First-principles data

compound  space group  case  functional  remark  ω_max(Γ) [cm⁻¹]
Tl3In2Cl2Br3  Cm  biaxially strained by +1.2% in the (001) plane  GGA-PBEsol  without LO-TO splitting  125
ordered Mg0.5Cd0.5PtIn  P-4m2  biaxially strained by +2% in the (001) plane  GGA-PBEsol  without LO-TO splitting  250
3R-NbSe2  R3m  uniaxially strained by -1.5% along [11-20]  optB88-vdW  without LO-TO splitting  274
ordered CdSn0.5Si0.5P2  I-4  biaxially strained by +1.2% in the (110) plane  GGA-PBEsol  without LO-TO splitting  446
MoNiRu  P-6m2  -  GGA-PBEsol  without LO-TO splitting  277
ordered BeS0.5Te0.5  I-42d  -  PET-OMat-S (machine-learned potential)  without LO-TO splitting  581
ordered In0.75Al0.25P  I-42m  biaxially strained by -2.4% in the (100) plane  GGA-PBEsol  without LO-TO splitting  425
Mo3S4SeTe  Cm  at 2 GPa  r2SCAN+D3(BJ)  without LO-TO splitting  447
Hf-Zr-Co-Zn compound HfZrCo2Zn  Imm2  uniaxially strained by +0.75% along [010]  MACE-MPA-0 (machine-learned potential)  without LO-TO splitting  247
calcium copper indium sulfide CaCu2InS4  I-42m  -  HSE06  without LO-TO splitting  340
CdGeP2  I-42d  cell parameters taken from CdGeAs2  PET-MAD-S 1.6 (machine-learned potential)  without LO-TO splitting  322
ordered Ta0.5Nb0.5Mo2  P-3m1  -  GGA-PBEsol  without LO-TO splitting  258
rubidium tin hydride RbSnH  Ama2  -  HSE06  without LO-TO splitting  1558
Sc2Se  I4/mmm  on the lattice of Sc2Te  r²SCAN  without LO-TO splitting  276
lanthanum oxide LaO2  P-1  -  r²SCAN  without LO-TO splitting  1002
zinc mercury sulfide Zn2HgS3  I212121  -  r²SCAN  without LO-TO splitting  336